Computed values

crystal & system & functional & remark & initial-state oxygen 1s core-electron binding energy minus its mean value in the film without defects [eV] & initial-state oxygen 1s core-electron binding energy minus that of the same atom without the defect [eV] \\
\hline
amorphous In-Zn-O with In:Zn = 1:5 & O atom (neighbours Zn at 2.00 Å (which has 4 O), Zn at 2.00 Å (3 O), Zn at 2.14 Å (4 O), In at 2.22 Å (6 O); 3.25 Å from the defect) at an O vacancy (charge 0; the missing O was bonded to 4 Zn; nearest metals Zn at 1.6 Å, Zn at 1.8 Å, Zn at 1.8 Å, Zn at 2.2 Å and Zn at 2.7 Å) & r2SCAN & not checked against measurements; a learned potential made the glass; it may ionize in a larger cell; with the core hole its sign may differ & -0.05 & 0.26 \\
amorphous Ga-Zn-O with Ga:Zn = 5:1 & O atom (bonded to 2 Ga and 1 Zn; 3.13 Å from the defect) at an O vacancy (charge +2; the missing O was bonded to 3 Ga; nearest metals Ga at 1.7 Å, Ga at 2.4 Å, Ga at 2.7 Å, Ga at 2.9 Å and Ga at 3.2 Å) & r2SCAN & not checked against measurements; a learned potential made the glass; without the cell's charged background, about 0.2 eV higher per unit of positive charge; with the core hole its sign may differ & -0.12 & 0.12 \\
amorphous InGaZnO_x (In/Ga/Zn molar ratio 2/1/2) & O atom (bonded to 1 In, 2 Ga and 1 Zn; 2.93 Å from the defect) at an O vacancy holding two H (charge +2; as one H on metal and a hydroxyl; the missing O was bonded to 1 In, 1 Ga and 1 Zn; nearest metals Ga at 1.7 Å, In at 2.3 Å, Zn at 2.4 Å, In at 3.3 Å and Zn at 3.4 Å) & r2SCAN & not checked against measurements; a learned potential made the glass; without the cell's charged background, about 0.2 eV higher per unit of positive charge; with the core hole its sign may differ & 0.85 & 0.01 \\
amorphous InGaZnO_x (In/Ga/Zn molar ratio 3/1/2) & O atom (bonded to 1 In, 1 Ga and 1 Zn; 2.72 Å from the defect) at an O vacancy with one H 2.1 Å away (charge -1; as H on metal; the missing O was bonded to 3 In; the metals nearest to the vacant site are In at 1.8 Å, In at 2.1 Å, In at 2.5 Å, In at 3.7 Å and In at 3.7 Å) & r2SCAN & not checked against measurements; a learned potential made the glass; the structure isn't a minimum in HSE06; it may ionize in a larger cell; metals trap two of the electrons, and in HSE06 such forms are almost never as stable as charge +1; without the cell's charged background, about 0.2 eV higher per unit of positive charge; with the core hole its sign may differ & -0.36 & -0.28 \\
amorphous InGaZnO_x (In/Ga/Zn molar ratio 1/2/1) & O atom (bonded to 1 In, 1 Ga and 2 Zn; to 1 Ga and 2 Zn without the defect; 3.08 Å from the defect) at an O vacancy (charge 0; the missing O was bonded to 1 In, 1 Ga and 1 Zn; nearest metals In at 1.3 Å, Ga at 1.7 Å, Zn at 3.2 Å, In at 3.4 Å and Zn at 3.5 Å) & r2SCAN & not checked against measurements; a learned potential made the glass; includes a lasting rearrangement of the glass; with the core hole its sign may differ & -0.10 & 0.27 \\
amorphous Ga-Zn-O with Ga:Zn = 1:2 & O atom (bonded to 1 Ga and 3 Zn; 3.42 Å from the defect) at an O vacancy with one H 4.0 Å away (charge -1; as H on metal; the missing O was bonded to 1 Ga and 2 Zn; the metals nearest to the vacant site are Zn at 1.4 Å, Zn at 1.7 Å, Ga at 2.1 Å, Ga at 3.1 Å and Zn at 3.2 Å) & r2SCAN & not checked against measurements; a learned potential made the glass; metals trap two of the electrons, and in HSE06 such forms are almost never as stable as charge +1; without the cell's charged background, about 0.2 eV higher per unit of positive charge; with the core hole its sign may differ & 0.42 & -0.25 \\
amorphous In-Zn oxide (In:Zn = 1:2) & O atom (bonded to 4 Zn; to 5 Zn without the defect; 2.88 Å from the defect) at an O vacancy holding one H (charge -1; as H on metal; the missing O was bonded to 4 Zn; nearest metals Zn at 1.7 Å, Zn at 1.8 Å, Zn at 2.3 Å, Zn at 3.2 Å and Zn at 3.4 Å) & r2SCAN & not checked against measurements; a learned potential made the glass; it may ionize in a larger cell; metals trap two of the electrons, and in HSE06 such forms are almost never as stable as charge +1; includes a lasting rearrangement of the glass; without the cell's charged background, about 0.2 eV higher per unit of positive charge; with the core hole its sign may differ & -0.04 & -0.02 \\
a-InGaZnO4 (low density, 4.75 g/cc) & O atom (bonded to 3 In; 3.02 Å from the defect) at an O vacancy holding two H (charge 0; as two H on metals; the missing O was bonded to 2 In, 1 Ga and 1 Zn; nearest metals In at 2.0 Å, Ga at 2.3 Å, Zn at 2.6 Å, In at 2.6 Å and Zn at 3.5 Å) & r2SCAN & not checked against measurements; a learned potential made the glass; includes a lasting rearrangement of the glass; with the core hole its sign may differ & -0.30 & 0.27 \\
amorphous In-Ga-O with In:Ga = 2:1 & O atom (bonded to 3 In; 3.20 Å from the defect) at interstitial H (charge -1; as H on metal; nearest metals In at 1.8 Å, In at 2.0 Å, In at 3.0 Å, In at 3.4 Å and Ga at 3.5 Å) & r2SCAN & not checked against measurements; a learned potential made the glass; usually not the lowest form at this charge; includes a lasting rearrangement of the glass; without the cell's charged background, about 0.2 eV higher per unit of positive charge; with the core hole its sign may differ & -0.29 & 0.00 \\
amorphous Ga-Zn-O with Ga:Zn = 2:1 & O atom (bonded to 3 Ga; 2.28 Å from the defect) at an O vacancy (charge +2; the missing O was bonded to 2 Ga and 2 Zn; nearest metals Ga at 2.1 Å, Zn at 2.2 Å, Ga at 2.4 Å, Ga at 3.5 Å and Zn at 3.5 Å) & r2SCAN & not checked against measurements; a learned potential made the glass; includes a lasting rearrangement of the glass; without the cell's charged background, about 0.2 eV higher per unit of positive charge; with the core hole its sign may differ & 0.21 & 0.83 \\
amorphous In2O3 & O atom (bonded to 4 In; 2.66 Å from the defect) at an O vacancy holding two H (charge +2; as one H on metal and a hydroxyl; the missing O was bonded to 4 In; nearest metals In at 2.1 Å, In at 2.1 Å, In at 2.4 Å, In at 2.6 Å and In at 3.5 Å) & r2SCAN & not checked against measurements; a learned potential made the glass; without the cell's charged background, about 0.2 eV higher per unit of positive charge; with the core hole its sign may differ & 0.72 & 0.36 \\
amorphous InGaZnO_x (In/Ga/Zn molar ratio 5/1/6) & O atom (bonded to 2 In and 2 Zn; 3.93 Å from the defect) at interstitial H (charge +1; as a hydroxyl; nearest metals Zn at 2.5 Å, Zn at 2.5 Å, Zn at 2.5 Å, Zn at 2.6 Å and Zn at 2.8 Å) & r2SCAN & not checked against measurements; a learned potential made the glass; includes a lasting rearrangement of the glass; without the cell's charged background, about 0.2 eV higher per unit of positive charge; with the core hole its sign may differ & 0.22 & 0.14 \\
amorphous InGaZnO_x (In/Ga/Zn molar ratio 1/3/2) & O atom (bonded to 2 In and 2 Zn; 2.99 Å from the defect) at an O vacancy (charge 0; the missing O was bonded to 1 In and 2 Zn; nearest metals Zn at 1.8 Å, In at 1.8 Å, Zn at 1.8 Å, In at 3.4 Å and In at 3.4 Å) & r2SCAN & not checked against measurements; a learned potential made the glass; with the core hole its sign may differ & -0.29 & -0.10 \\
amorphous In-Ga-O with In:Ga = 1:1 & O atom (bonded to 3 In and 1 Ga; 3.84 Å from the defect) at an O vacancy (charge +2; the missing O was bonded to 1 In and 2 Ga; nearest metals Ga at 2.2 Å, Ga at 2.3 Å, In at 2.5 Å, Ga at 2.8 Å and Ga at 3.6 Å) & r2SCAN & not checked against measurements; a learned potential made the glass; without the cell's charged background, about 0.2 eV higher per unit of positive charge; with the core hole its sign may differ & 0.61 & 0.56 \\
amorphous InGaZnO_x (In/Ga/Zn molar ratio 4/1/1) & O atom (bonded to 1 In and 2 Ga; 3.24 Å from the defect) at an O vacancy holding one H (charge -1; as H on metal; the missing O was bonded to 2 In, 1 Ga and 1 Zn; nearest metals In at 1.7 Å, Ga at 1.8 Å, Zn at 2.3 Å, In at 2.5 Å and Zn at 3.8 Å) & r2SCAN & not checked against measurements; a learned potential made the glass; metals trap two of the electrons, and in HSE06 such forms are almost never as stable as charge +1; without the cell's charged background, about 0.2 eV higher per unit of positive charge; with the core hole its sign may differ & 0.16 & -0.09 \\
amorphous In-Ga-Zn oxide (In:Ga:Zn = 1:1:2) & O atom (bonded to 2 In and 1 Ga; 3.57 Å from the defect) at an O vacancy (charge +2; the missing O was bonded to 2 In and 2 Zn; nearest metals Zn at 1.8 Å, In at 2.3 Å, In at 2.3 Å, Zn at 2.8 Å and Ga at 3.3 Å) & r2SCAN & not checked against measurements; a learned potential made the glass; without the cell's charged background, about 0.2 eV higher per unit of positive charge; with the core hole its sign may differ & 0.37 & 0.20 \\
amorphous In-Zn-O with In:Zn = 1:1 & O atom (bonded to 4 Zn; 2.00 Å from the defect) at an O vacancy (charge +2; the missing O was bonded to 1 In and 2 Zn; nearest metals Zn at 2.0 Å, Zn at 2.1 Å, In at 2.2 Å, Zn at 3.4 Å and Zn at 3.6 Å) & r2SCAN & not checked against measurements; a learned potential made the glass; without the cell's charged background, about 0.2 eV higher per unit of positive charge; with the core hole its sign may differ & 0.45 & 0.46 \\
amorphous In-Zn oxide (In:Zn = 2:1) & O atom (bonded to 2 In and 1 Zn; 3.35 Å from the defect) at interstitial H (charge +1; as a hydroxyl; nearest metals Zn at 2.4 Å, Zn at 2.5 Å, In at 2.6 Å, Zn at 2.6 Å and Zn at 3.0 Å) & r2SCAN & not checked against measurements; a learned potential made the glass; without the cell's charged background, about 0.2 eV higher per unit of positive charge; with the core hole its sign may differ & -0.76 & -0.09 \\
amorphous InGaZnO_x (In/Ga/Zn molar ratio 2/3/1) & O atom (bonded to 2 In and 1 Ga; 3.28 Å from the defect) at interstitial H (charge -1; as a hydroxyl; nearest metals Ga at 2.3 Å, Ga at 2.3 Å, Ga at 2.7 Å, In at 2.8 Å and In at 2.9 Å) & r2SCAN & not checked against measurements; a learned potential made the glass; metals trap two of the electrons, and in HSE06 such forms are almost never as stable as charge +1; without the cell's charged background, about 0.2 eV higher per unit of positive charge; with the core hole its sign may differ & 0.15 & -0.05 \\
amorphous Ga-Zn-O with Ga:Zn = 1:1 & O atom (bonded to 2 Ga and 1 Zn; 3.10 Å from the defect) (the higher in shift of 2 such) at an O vacancy (charge 0; the missing O was bonded to 1 Ga and 3 Zn; nearest metals Zn at 1.4 Å, Zn at 1.8 Å, Zn at 2.1 Å, Ga at 2.2 Å and Ga at 3.5 Å) & r2SCAN & not checked against measurements; a learned potential made the glass; with the core hole its sign may differ & 0.04 & -0.14 \\
amorphous In-Ga-Zn oxide (In:Ga:Zn = 10:1:1) & O atom (bonded to 4 In; 3.94 Å from the defect) at interstitial H (charge -1; as H on metal; nearest metals In at 1.8 Å, In at 2.6 Å, In at 2.9 Å, In at 3.0 Å and In at 3.1 Å) & r2SCAN & not checked against measurements; a learned potential made the glass; the structure isn't a minimum in HSE06; usually not the lowest form at this charge; without the cell's charged background, about 0.2 eV higher per unit of positive charge; with the core hole its sign may differ & 0.07 & -0.03 \\
amorphous In-Ga-Zn oxide (In:Ga:Zn = 3:2:1) & O atom (bonded to 3 In and 1 Ga; to 2 In and 1 Ga without the defect; 3.89 Å from the defect) at an O vacancy (charge +2; the missing O was bonded to 1 In and 2 Ga; nearest metals Ga at 1.9 Å, Ga at 2.1 Å, In at 2.1 Å, In at 3.3 Å and Ga at 3.5 Å) & r2SCAN & not checked against measurements; a learned potential made the glass; includes a lasting rearrangement of the glass; without the cell's charged background, about 0.2 eV higher per unit of positive charge; with the core hole its sign may differ & -0.02 & -0.10 \\
amorphous In-Ga oxide (In:Ga = 1:2) & O atom (neighbours Ga at 1.86 Å (which has 5 O), Ga at 1.98 Å (4 O), In at 2.07 Å (5 O); 2.44 Å from the defect) at interstitial H (charge -1; as H on metal; nearest metals Ga at 1.6 Å, Ga at 2.0 Å, Ga at 2.9 Å, Ga at 3.0 Å and In at 3.1 Å) & r2SCAN & not checked against measurements; a learned potential made the glass; usually not the lowest form at this charge; without the cell's charged background, about 0.2 eV higher per unit of positive charge; with the core hole its sign may differ & -0.35 & -0.65 \\
amorphous InGaZnO_x (In/Ga/Zn molar ratio 3/1/1) & O atom (bonded to 3 In and 1 Zn; 2.76 Å from the defect) at an O vacancy holding one H (charge +1; as H on metal; the missing O was bonded to 2 In, 1 Ga and 1 Zn; nearest metals Ga at 1.7 Å, In at 2.2 Å, In at 2.3 Å, Zn at 2.7 Å and Ga at 3.2 Å) & r2SCAN & not checked against measurements; a learned potential made the glass; includes a lasting rearrangement of the glass; without the cell's charged background, about 0.2 eV higher per unit of positive charge; with the core hole its sign may differ & 0.52 & 0.11 \\
amorphous InGaZnO_x (In/Ga/Zn molar ratio 2/1/3) & O atom (bonded to 1 In and 3 Zn; 3.13 Å from the defect) at an O vacancy holding one H (charge -1; as H on metal; the missing O was bonded to 2 In and 2 Zn; nearest metals Zn at 1.8 Å, Zn at 1.9 Å, In at 2.4 Å, In at 3.1 Å and Zn at 3.5 Å) & r2SCAN & not checked against measurements; a learned potential made the glass; the structure isn't a minimum in HSE06; it may ionize in a larger cell; metals trap two of the electrons, and in HSE06 such forms are almost never as stable as charge +1; without the cell's charged background, about 0.2 eV higher per unit of positive charge; with the core hole its sign may differ & 0.22 & 0.07 \\
amorphous InGaZnO_x (In/Ga/Zn molar ratio 1/4/1) & O atom (bonded to 1 In, 1 Ga and 1 Zn; 3.71 Å from the defect) at an O vacancy holding one H (charge -1; as H on metal; the missing O was bonded to 1 In, 1 Ga and 1 Zn; nearest metals Ga at 1.7 Å, In at 2.0 Å, Zn at 2.2 Å, Ga at 3.2 Å and Ga at 3.7 Å) & r2SCAN & not checked against measurements; a learned potential made the glass; metals trap two of the electrons, and in HSE06 such forms are almost never as stable as charge +1; without the cell's charged background, about 0.2 eV higher per unit of positive charge; with the core hole its sign may differ & -0.49 & -0.34 \\
amorphous InGaZnO_x (In/Ga/Zn molar ratio 1/1/4) & O atom (bonded to 1 In and 3 Zn; 3.46 Å from the defect) at interstitial H (charge +1; as a hydroxyl; nearest metals Zn at 2.3 Å, Ga at 2.6 Å, Ga at 2.7 Å, In at 2.9 Å and Zn at 2.9 Å) & r2SCAN & not checked against measurements; a learned potential made the glass; without the cell's charged background, about 0.2 eV higher per unit of positive charge; with the core hole its sign may differ & 0.02 & 0.10 \\
amorphous Ga-Zn-O with Ga:Zn = 1:5 & O atom (bonded to 1 Ga and 3 Zn; 3.61 Å from the defect) at an O vacancy (charge 0; the missing O was bonded to 1 Ga and 3 Zn; nearest metals Ga at 1.4 Å, Zn at 1.7 Å, Zn at 2.0 Å, Zn at 2.3 Å and Zn at 3.4 Å) & r2SCAN & not checked against measurements; a learned potential made the glass; with the core hole its sign may differ & 0.48 & -0.01 \\